DFT (r2SCAN) predicts that bismuthinite (bismuth trisulfide) has a magnetic moment of 0.0 μ_B/atom. DFT (PBE) predicts that ThO in Fm-3m has a formation energy per atom of -2.6 eV/atom. DFT (r2SCAN) gives Rh3AsTe3 in #8 (without spin polarization) a formation energy per atom of -0.4 eV/atom. r²SCAN+rVV10 predicts that AuBaAs in #63 has a crystal density of 7.88 g/cm3, a cohesive energy of 4.03 eV/atom and a D(E_F) of 0.004 per eV per atom. r²SCAN, with faces that a learned potential relaxed and DFT didn't gives α-Mg3Bi2 in P-3m1 (face: (0 0 1)) a 5 nm particle formation energy from slabs optimized with a machine learning potential rather than DFT of -0.202 eV/atom. hybrid DFT (HSE06) gives Li2ThTe3 in C2/m a calculated smallest direct band-gap energy E_g,dir of 1.85 eV. vdW-DF-cx gives CaGeCl4 in C2 a volume of 27 Å3/atom. DFT (r2SCAN) predicts that Ni2Gd3 in #148 has a crystal density of 8.56 g/cm3, a formation energy with respect to competing phases of 17 meV/atom, a cohesive energy of 4.51 eV/atom and a D(E_F) of 0.73 per eV per atom. DFT (PBEsol) gives Ge(111) terminated with 2/3 CF3 and 1/3 As under −1.5% strain a grafting reaction energy of 0.462 eV per site. DFT (r2SCAN) gives MoIrPd2 in P2/m a volume of 15 Å3/atom. hybrid DFT (HSE06) gives AuPS4 in C2 a calculated bandgap of 1.4 eV. PET-MAD, on a structure that it relaxed and DFT didn't predicts that a (01-1)-oriented surface of iridium ditelluride (IrTe2) in #2 has a ΔE_ads of O* (MLFF energy, MLFF-optimised geometry) of 1.79 eV, an OH adsorption energy from relaxation with a machine-learned potential of 0.76 eV and an oxygen adsorption energy minus OH adsorption energy, relaxed and evaluated with a machine-learning interatomic potential of 1.03 eV. r²SCAN+rVV10 gives CsHf2TiTe2 in P4/mmm a crystal density of 8.40 g/cm3. r²SCAN+rVV10 predicts that Cd3Hg2Cl10 in #166 has a volume of 25 Å3/atom. DFT (r2SCAN) predicts that Pd5As in #12 has a formation energy per atom of -0.3 eV/atom. the study of a defect (r²SCAN+rVV10, against HSE06's band edges) gives an interstitial hydrogen atom in Zr6CrI12 in #148 a mid-gap defect formation energy in the most favourable chemical-potential limit of 0.37 eV. DFT (r2SCAN) gives the (101) RuLaSi3 surface in #107 a surface energy per unit area of 1.5 J m-2. DFT (r2SCAN) predicts that the (101) MoNbCuS4 surface in #25 (different surface termination) (remark: may be polar) has a surface energy per unit area of 1.4 J m-2. DFT (PBEsol) predicts that MgCd3S3Te on −2.5%-strained InAs (cation first) has a magnitude of ε_barrier of 0.340 %. PBEsol rigid separation predicts that MoC on 2.8 nm HfO2 and 0.7 nm SiO2, cap plane with 1 Al, oxygen plane with 3 vacant, contact plane with 4 vacant has a work of separation W_sep of 7.84 J m-2. HSE06+D3 predicts that chalcopyrite ZnSiAs2 in I-42d has a volume of 21 Å3/atom. DFT (r2SCAN) predicts that Rh2O3 in R-3c has a G-modulus of 112 GPa and an E of 293 GPa. DFT (r2SCAN) predicts that ScSnSbO6 in P312 has a formation energy per atom of -2.3 eV/atom. LDA gives F/H co-terminated diamond (111) (66.7% F, 33.3% H, ε = +2%) a grafting reaction energy of 0.619 eV per site, an ionization potential of 6.75 eV and an EA of 2.76 eV. r²SCAN+rVV10 gives GaZn2LiO4 in #82 a volume of 11 Å3/atom. DFT (r2SCAN) gives Rh2LaSi2 in #139 a volume of 18 Å3/atom. r²SCAN gives a crystal of CuInSe2 grown at anion share 1, copper share 1 and a temperature of 650 °C, with zinc doping of 10^18 per cm³ (remark: a lower limit) a log10 dopant solubility [cm^-3] of 21.50. hybrid DFT (HSE06) gives LaCuSe2 in P21/c a calculated bandgap of 1.7 eV. DFT (r2SCAN) predicts that zirconium molybdate (ZrMo2O8) in #31 has a magnetic moment of 0.0 μ_B/atom. DFT (r2SCAN) gives Al2O3: α-Al2O3 with 1 O and 1 H added, in charge state −1, structure 9e628a an E_rel (start = 0) of -0.23 eV. DFT (PBEsol) gives W2CO2 in #194 (compare: mixture) a GGA-PBEsol atomic volume of 11.87 Å3/atom and a PBEsol formation enthalpy ΔH_f at 0 K of -1.305 eV/atom. r²SCAN+rVV10 gives HgLu2S4 in #2 a calculated smallest direct band-gap energy E_g,dir of 2.47 eV.